Simulation summary

Crystal	Symmetry	System	observed	Theory	Result
Nb2PtAl3	P63/mmc	-	-	HSE06	theoretical band gap 0.0 eV
BeCu2SiTe4	I-42m	-	-	mBEEF	volume 25 Å³ per atom
LiTaO₃ (lithium metatantalate)	Pnma	at 6 GPa	LiTaO3 (trigonal, R3c) at ambient pressure: refractive index = 2.176 (at 633 nm)	HSE06+BSE	refractive index at 589 nm with excitons 2.327
ErAuAg	I4mm	-	-	HISS	theoretical band gap 0.0 eV